Calculated properties

[LAK on r2SCAN geometries] amorphous In-Ga oxide (In:Ga = 1:2), O atom (of a hydroxyl; neighbours In at 2.17 Å (which has 5 O), In at 2.23 Å (6 O); H at 0.991 Å; 0.99 Å from the defect) at interstitial H (charge -1; as a hydroxyl; nearest metals In at 2.6 Å, In at 2.8 Å, Ga at 2.9 Å, Ga at 3.0 Å and Ga at 3.4 Å) (remark: such values missed their lab check; a learned potential made the glass; metals trap two of the electrons, and in HSE06 such forms are almost never as stable as charge +1): ¹⁷O C_Q = 5.17 MHz, electric field gradient asymmetry parameter = 0.83
[ωB97M-V/SMD//B3LYP-D4 with no outer waters] the aqueous equilibrium [Ga(H2O)6]³⁺ + C7H3NO4²⁻ ⇌ [Ga(C7H3NO4)(H2O)3]⁺ + 3 H2O, ligand, in any protonation state: dipicolinate (remark: this method missed its lab check; the method's mean absolute error on like measurements is 8.1 log units): lg K for complex formation at 25 °C = 29.9, standard reaction Gibbs energy at 25 °C = -170.5 kJ/mol
[transition-state theory on optB88-vdW//r2SCAN+rVV10] amorphous Si3N4 with 4.3 NH2 and 4.3 NH per nm², reaction N-H* + Mo(NMe2)4 → N-Mo(NMe2)3* + HNMe2 (Mo(NMe2)4 = tetrakis(dimethylamido)molybdenum) at a full inhibitor layer of acetylacetone (enol) (bound by Hacac + NH2* → C5H7O2* + NH3; 3.4 per nm²), less one molecule per cell,, 1.16 nm² cell, gas at 10 Pa (remark: not checked against measurements; its edge-sharing tetrahedra may be unusually reactive; its electronic state is in doubt; one patch of a glass that a learned potential made; the slab has a lower form; with estimated vibrations): log10 of the net turnover frequency in s⁻¹ at 150 °C, neglecting competing reactions = -31.9, log10 of the net turnover frequency in s⁻¹ at 250 °C, neglecting competing reactions = -26.3, log10 of the net turnover frequency in s⁻¹ at 350 °C, neglecting competing reactions = -22.5
[PBEsol ΔSCF on HSE06 geometries] La-doped HfO2/SiO2/Si(001), O atom (bonded to 2 Si at 1.63 to 1.67 Å with an angle of 135°; 3.5 Å from the defect's centre; 0.9 Å into the amorphous SiO2 from the Si/SiO2 interface at the channel's lower face) at a Si dangling bond (backed by three Si) (charge 0; spin moment 1 μB; 0.7 Å into the Si from the Si/SiO2 interface at the channel's lower face) in a stack (remark: atoms' shifts narrowly missed their lab check; one small model of the interface): initial-state part of the O 1s shift (relative to the mean line inside the amorphous SiO2 on the channel's upper face without the defect) = -0.08 eV, final-state (screening) part of the O 1s shift (relative to the mean line inside the amorphous SiO2 on the channel's upper face without the defect) = -0.79 eV
[r2SCAN + a Boltzmann size-effect model] NiAs-type platinum monobismuthide, (11-20)-oriented single crystal, current in the (11-20) plane at 90° to [0001], completely diffuse boundary scattering at the surfaces (remark: not checked against measurements; its bulk resistivity comes from a calculation that missed its lab check): ρ(295 K) of a square wire, w = h = 5 nm = 28.4 micro-ohm cm, ρ(295 K) of a square wire, w = h = 10 nm = 19.4 micro-ohm cm, ρ(295 K) of a square wire, w = h = 20 nm = 14.8 micro-ohm cm
[a mean-field microkinetic model on rev-vdW-DF2 (worse than guessing on published processes)] deposition of ruthenium on Ru(0001) by thermal ALD cycles of Ru(C6H6)(1,3-C6H8)/NH3/H2, doses: 10 Pa for 2 s then 100 Pa for 10 s then 100 Pa for 10 s, with 5 s purges, chd: 1,3-cyclohexadiene (remark: this model missed its lab check; the model has no sink for the precursor's carbon, so any that stays limits growth; self-limited growth, with solid C favoured; growth that counts as self-limited may still rise with the dose): net Ru gain per ALD cycle at a substrate temperature of 400 °C = 0.95 atoms/nm²
[PBEsol ΔSCF on r2SCAN+rVV10 geometries] bare (110)-oriented molybdenum surface, surface Mo atom (bonded to 10 Mo, and to N of the adsorbate; 0.1 Å above the adsorbate-free surface's top heavy atom; one of 3 alike) beside adsorbed atomic N, at a coverage of 0.89/nm²: Mo 3d5/2 core-level binding energy relative to E_F (calibrated against one experimental peak) = 227.91 eV, Mo 3d5/2 core-level shift with respect to the substrate line = 0.02 eV
[r2SCAN+rVV10] Si(100)-(2×1) with one OH and one H on each dimer (OH all on the same side of the row) and adsorbed Co(CO)3(NO), associative (non-dissociative) adsorption at 0.85 nm⁻² (remark: at best metastable, as a reacted form is lower in r2SCAN+rVV10): closest H···O hydrogen-bonding contact, surface O-H as donor = 2.10 Å
[PBEsol + Landauer transport] B20 CoSi(001) / about 10 Å of melt-quenched TiN / B20 CoSi(001) junction, lowest-E of 3 small models, layers in order from the bottom up, parallel close-packed rows (remark: the same calculation in r2SCAN missed its lab check on sharp joins of pure metals; a learned potential made the glass; the film is partly ordered; sensitive to the cell, as the crystal has few channels; its magnetic state is unsure): specific resistance for spin-up electrons = 115 fΩ m², AR_↓ = 115 fΩ m²
[HSE06 on r2SCAN geometries] amorphous oxide of In and Ga in the atomic ratio 1:5, Ga atom (neighbours O at 1.85, 1.85, 1.88 and 1.90 Å; nearest metal Ga at 3.00 Å; 2.34 Å from the defect) at an O vacancy holding one H (charge 0; as H on metal; the missing O was bonded to 1 In and 3 Ga; nearest metals Ga at 1.9 Å, Ga at 2.1 Å, In at 2.3 Å, Ga at 2.3 Å and In at 3.5 Å) (remark: a learned potential made the glass; it may ionize in a larger cell; this form is never the stable one in HSE06): spin-up minus spin-down s-electron count in the atomic PAW sphere = 0.004 electrons, p component of the local spin magnetization in the PAW sphere = 0.006 electrons, d component of the site-projected spin magnetisation (PAW sphere) = 0.003 electrons
[HSE06 on r2SCAN+rVV10 geometries] Pca2_1 HfO2 (010) slab in vacuum (6 cation layers), c as polar axis, both surfaces N-substituted, each with 1 × 2 N replacing 1 × 3 O per 26 Å² (remark: this method missed its lab check; the k-mesh can miss a band edge): ionisation energy I from bulk E_v (mean of top and bottom faces) = 8.29 eV
[r2SCAN-D4//PBE0-D3(BJ)] the gas-phase reaction SbH2(NiPr2) → SbH2 + NiPr2 (remark: not checked against measurements): bond dissociation energy at 298 K (as an enthalpy) = 169.2 kJ/mol
[scalar-relativistic Hartree-Fock] isolated neutral C–Nb diatomic system, classical trajectories on the repulsive branch of the lowest potential curve found, at the stated c.m. energy (remark: not checked against measurements): elastic momentum-transfer cross section Q_m at 100 eV = 2.46 Å², elastic momentum-transfer cross section Q_m at 300 eV = 1.45 Å², elastic momentum-transfer cross section Q_m at 1000 eV = 0.676 Å², elastic momentum-transfer cross section Q_m at 3000 eV = 0.294 Å²
[LAK on r2SCAN geometries] amorphous oxide of Ga and Zn in the atomic ratio 1:1, Ga atom (neighbours O at 1.83, 1.91, 1.92 and 1.95 Å; nearest metal Zn at 2.78 Å; 1.81 Å from the defect) at an O vacancy (charge +1; the missing O was bonded to 2 Ga and 2 Zn; nearest metals Ga at 1.8 Å, Ga at 1.8 Å, Zn at 2.3 Å, Zn at 2.4 Å and Zn at 3.5 Å) (remark: a learned potential made the glass; this form is never the stable one in HSE06): spin-up minus spin-down s-electron count in the atomic PAW sphere = 0.008 electrons, p component of the local spin magnetization in the PAW sphere = 0.007 electrons, d component of the site-projected spin magnetisation (PAW sphere) = 0.007 electrons
[r2SCAN+rVV10//rev-vdW-DF2] *CH3CC → *CH2CC + *H on the Al/Sc-terminated Al3Sc(111) facet (remark: not checked against measurements): ΔE_rxn (species adsorbed separately) = 0.35 eV
[B2GP-PLYP-D3(BJ)//ωB97X-D3(BJ)] the gas-phase dissociation GeMe(NH2)3 → GeMe(NH2)2 + NH2 (remark: not checked against measurements): BDE at 0 K = 3.74 eV
[rev-vdW-DF2] CH2CHCCH adsorbed on Mo/N-terminated β-Mo2N(001) (remark: the program warned about an electronic state): d(C_ads–Mo_surf), shortest = 2.12 Å, r_max(C–H), adsorbate-internal bonds = 1.11 Å, maximum C–C bond distance in the adsorbate = 1.45 Å
[LC-ωPBE-D3(BJ)/SMD//B3LYP-D4] breaking of the Zr-O bond in a cluster model of ZrO2, ZrF3-OZr(OH)3, by aqueous H2O2 along a pathway that preserves the latter's O-O bond, plus 3 explicit H2O, etchant conc. 1 M, route beginning with attachment of the incoming group to the metal (remark: this method missed its lab check; the change with temperature is unreliable; the metal has fewer neighbors than in many solids, so may react far more easily than its film; the metal may hold too few waters; ωB97M-V's barriers on metals are below measured ones; forms with a further bridge, which can be much lower, were left out): log10 of the Eyring rate constant per bond (s⁻¹) at 80 °C and 1 M etchant = 6.4
[ωB97X-D3(BJ)] gaseous Sn(SH)3⁺, singlet, cation of: tris(sulfanyl)tin: Hirshfeld charge q(Sn) = 0.65 e, Hirshfeld charge of each hydrosulphide ligand = 0.12 e
[TASK on r2SCAN geometries] β-Ga2O3 (C2/m) containing Zr_Ga defects at 9.5×10²⁰ cm⁻³ (2.5% of all Ga sites), periodically repeated neutral dopants, site with 6 O neighbors, r2SCAN lattice constants of the pristine host, no SOC (remark: not checked against measurements): height of the Fermi level above the conduction band bottom in the undoped crystal with the same free-electron density and a uniform neutralising background = 0.976 eV
[DLPNO-CCSD(T)/CBS//B3LYP-D4 plus ωB97M-V/SMD solvation] the aqueous cleavage of the Si-Si bond of SiH2(OH)-SiH2BH3⁻ (a cluster model of boron-doped silicon) by HF2⁻, 3 further explicit waters, etchant at 1 mol/L, associative path (remark: this method missed its lab check; the change with temperature is unreliable; continuum solvation is poor at so high a charge): log10 of the Eyring rate constant per bond (s⁻¹) at 80 °C and 1 M etchant = -10.0
[rev-vdW-DF2] W in place of one Ti atom 1.1 Å below the Si/Ti-terminated Ti5Si3(0001) surface (remark: this method missed its lab check on pure metals; reference state: not fully relaxed): seg. energy (ref. like site at depth 3.8 Å, negative favors this site) = 0.05 eV
[r2SCAN-D4//ωB97X-D3(BJ)] gaseous RhCl2⁺, quintet, cation of: rhodium dichloride (remark: a ground state's spin is unsure): E_el(S = 1) − E_el(S = 2) = 0.25 eV
[r2SCAN on HSE06 geometries] α-quartz silicon dioxide, (O_i + Zr_Si) complex, charge +2, spin 1, about C1 symmetry, nucleus: O with 2 Si at 1.61 to 1.62 Å, 2.57 Å from the atom with the most spin (remark: in a test radical the isotropic part was over 25% off the all-electron value): a_iso(¹⁷O) = -1.81 MHz, anisotropic part b of the ¹⁷O hyperfine interaction (A∥ = a_iso + 2b) = -1.86 MHz